First-principles data

* Y2Pt2Si3 (Cmcm): DFT (r2SCAN) absorption cross section per particle volume (C_abs/V) for a small sphere immersed in water, 400 to 700 nm 13 μm²/μm³, absorption cross section per particle volume (C_abs/V) for a small sphere immersed in water, 700 to 1350 nm 4.8 μm²/μm³
* Rh2Cu (P-3m1): DFT (r2SCAN) ⟨V_Bader⟩(Rh) 14.1 Å³, ⟨V_Bader⟩(Cu) 11.2 Å³
* Rb2NaCdCl5 (Cmc21): r²SCAN+rVV10 electron effective mass along the a axis 0.43 mₑ, electron effective mass along b 0.55 mₑ, effective mass of electrons along the crystallographic c axis 0.62 mₑ
* Li2FeRh3O8 (R-3m): r²SCAN+U site-projected magnetic moment of Fe 3.99 μB, site-projected magnetic moment of Rh 0.37 μB
* ScTaPt6 (P4/mmm): DFT (r2SCAN) imaginary part of the interband dielectric function at 0.5 eV 8.2, imaginary part of the interband dielectric function at 0.75 eV 15, imaginary part of the interband dielectric function at 1 eV 21, imaginary part of the interband dielectric function at 1.25 eV 30, imaginary part of the interband dielectric function at 1.5 eV 30, imaginary part of the interband dielectric function at 2 eV 35
* Mn2SeBr2 (R-3m): hybrid DFT (HSE06) calculated smallest direct band-gap energy Eg,dir 3.87 eV
* ScMgAl (P6_3/mmc): DFT (r2SCAN) volume 20.5 Å³ per atom
* Hg4CdAs2I4 (P2_1): r²SCAN+rVV10 ΔHf -0.32 eV atom⁻¹